We ran PBEsol on a 2D sheet of Ga2 Se1 Te1 and found that its cell parameter a is 3.905 Å, its mean NN distance is 2.496 Å, its thickness excluding van der Waals radii is 4.872 Å and its average bond length from Ga to its 4 closest atoms is 2.531 Å.
We ran PBE+D3(BJ) on Br substituting for S (next to 2 Sn and 1 Zr) in ZrSnS4 [P2/m] (1 in 16) and found that its energy of substitution is -0.8 eV.
We ran rVV10 on a neutral molybdenum antisite on the sulfur site (Mo_S) (site 2 of 10) in Mo1 S10 W4 [Cm, monoclinic] (periodic cell with 30 atoms) and found that its total magnetic moment per cell is 2 Bohr magnetons and its highest spin magnetic moment among all atomic sites is 1.502 Bohr magnetons.
When the (001) B1 YN surface (7.4 Å thick layer) is calculated with PET-OMAD-S+D3(BJ) (machine-learned potential), the surface energy γ is 1.7 J/m^2.
When a neutral phosphorus vacancy (V_P) (site 2 of 2) in Al4 As1 P3 [P-4m2, tetragonal] (+1.5% biaxial (001) strain, 32-atom supercell, elemental reference states) is calculated with r2SCAN (remark: doubtful: it includes the strain energy of another functional's geometry), the formation energy E_f is 4.8 eV.
When the (010) Al2 As4 Ga3 Sb1 surface [Imm2, orthorhombic] (8.3 Å thick layer) is calculated with PBE0, the theoretical direct gap E_g,dir is 2.285 eV.
We ran PBE on a neutral native oxygen interstitial (O_i) in Cd2 O4 Sn1 [Pbam, orthorhombic] (28-atom supercell, referenced to the pure elements) (remark: doubtful: it includes the strain energy of another functional's geometry) and found that its formation energy E_f is 2.1 eV.
We ran PBEsol on Al1 In2 O6 Sc1 [R3, rhombohedral] and found that its theoretical E_g is 2.7 eV.
We ran MS2 on a 2D sheet of Ga1 Se1 Te1 Tl1 [R3m, rhombohedral] (3L) and found that its D(E) averaged from about 0.2 eV below to about 0.2 eV above E_F is 0.064 states/eV per atom.
We ran r2SCAN+rVV10 on the (010) wolframite-type ScTaO4 surface (11.4 Å thick layer) and found that its conduction band minimum below the vacuum level is 2.9 eV.
When Mg2Li3NiIn2 [P-4m2] is calculated with PBE, the theoretical E_g is 0.0 eV.
We ran LDA on a neutral zirconium vacancy (V_Zr) in As1 Cu1 Si1 Zr1 [P4/nmm, tetragonal] (periodic cell with 32 atoms) and found that its D(E) averaged from about 0.4 eV below to about 0.4 eV above E_F is 0.274 states/eV per atom.
We ran PBE on Mg1 O6 Sn2 Zn1 [R3, rhombohedral] and found that its cell parameter a is 5.351 Å, its unit-cell edge length c is 14.30 Å, its density is 5.944 g/cm³, its mean NN distance is 2.060 Å and its average bond length from Sn to its 6 closest atoms is 2.109 Å.
When ruthenium replacing cobalt (Ru_Co) (site 2 of 3) in Co3 Cu2 [P-3m1, trigonal] (dopant: Ru, 16.7%) is calculated with LDA, the D(E) averaged from about 0.4 eV below to about 0.4 eV above E_F is 0.907 states/eV per atom, the spin polarization around the Fermi energy is -17.98 %, the total magnetic moment per cell is 6.582 Bohr magnetons and the highest spin magnetic moment among all atomic sites is 1.577 Bohr magnetons.
When N substituting for C (site 5 of 6) in TaTi2Si3C6 [P3m1] (16.7% N) is calculated with PBE (remark: doubtful), the D(E) averaged from about 0.4 eV below to about 0.4 eV above E_F is 0.191 states/eV per atom.
We ran PBE on defect chalcopyrite ZnAl2Se4 and found that its Voigt–Reuss–Hill shear modulus is 24.15 GPa, its Young's modulus E in the Hill approximation is 59.85 GPa, its c11 is 57.23 GPa, its c12 is 25.79 GPa, its c13 is 29.44 GPa and its c33 is 60.80 GPa.